Within DFT-r2SCAN, P42/nmc-phase Hf$_{0.5}$Zr$_{0.5}$O$_{2}$ whose cation sites are 3.12% Ba and whose O sites are 1.56% vacant, the vacancies compensating the dopant (clamped to the polar phase's (111) plane at -3% biaxial strain, in its own lowest orientation, one quasi-random Zr16Hf15BaO63 cell) (remark: not checked against measurements; the tetragonal cell is distorted, and is tetragonal only on average) is found to have a theoretical bandgap energy (counting any defect levels) of 4.46 eV. 1L α-In$_{2}$Se$_{3}$ (relaxed from a polar start, fourfold metal below and sixfold above) was studied in DFT (LDA) (remark: not checked against measurements; another form is lower than the polar one), where its VBM relative to the vacuum level above equals -6.485 eV and its E$_{CBM}$ w.r.t. the vacuum above the top surface equals -5.734 eV. Within DFT-r2SCAN, the O–N complex (O$_\text{i}$–N$_\text{i}$) in 4H-SiC (4H polytype, charge +1, Cs symmetry, atom: the defect's O, with 1 C and 2 Si as neighbours) is found to have a highest local vibrational mode (LVM) frequency with only this atom allowed to move of 957 cm⁻¹, an Einstein wavenumber along the intermediate principal axis (all other atoms fixed) of 670 cm⁻¹ and an Einstein wavenumber along the softest principal axis (all other atoms fixed) of 298 cm⁻¹. HCO on F-precovered Ir(111) (11.6 F/nm²) (1.03 nm² cell) was studied in rev-vdW-DF2, where its net atoms-in-molecules (AIM) charge of the adsorbate equals -0.02 e, its ΔΦ$_{ads}$ equals -0.37 eV and its top harmonic vibrational frequency of the adsorbed species equals 2937 cm⁻¹. Within B2GP-PLYP-D3(BJ)//ωB97X-D3(BJ), gaseous Zn(nBu) (name: butylzinc) (remark: not checked against measurements) is found to have a VIE of 6.89 eV, an adiabatic ionization energy of 6.74 eV, an EA (vertical) of 0.64 eV, an AEA of 0.74 eV and a vertical detachment energy (VDE) of the anion of 0.81 eV. the reaction WOCl4* + SiCl3* → WOCl3* + SiCl4* on Si-terminated tetragonal WSi2(112) was studied in RPBE//rev-vdW-DF2 (remark: a lower path, on which other bonds change too, may exist; the barrier may be far too high, as the path may not begin at the reactant's lowest pose; further bonds break past the saddle), where its activation energy E$_{a}$ (reference: reactants adsorbed separately) equals 3.01 eV. W at an interstitial site in 2H-MoS$_{2}$ (P6$_{3}$/mmc) was studied in DFT-HSE06 (remark: a lower state may be missing; a charge may not be stable; this method missed its lab check on levels), where its 0–0 transition energy for hole capture starting from charge state +1 equals 0.78 eV, its lattice relaxation energy for hole capture by the +1 charge state equals 0.06 eV, its luminescence peak if a centre of charge +1 captures a hole radiatively equals 0.73 eV and its emission FWHM at 300 K for hole capture in charge state +1 equals 0.13 eV. Within ωB97M-V/SMD//B3LYP-D4 with 12 explicit outer waters plus a DLPNO-CCSD(T) correction found without them, the aqueous equilibrium [AuI2]⁻ + I⁻ ⇌ [AuI3]²⁻ (remark: the same calculation in ωB97M-V/SMD missed its lab check; the method's mean absolute error on like measurements is 2.3 log units; a species often fell apart among outer waters) is found to have a log10 K$_{assoc}$ at T = 25 °C of -7.0.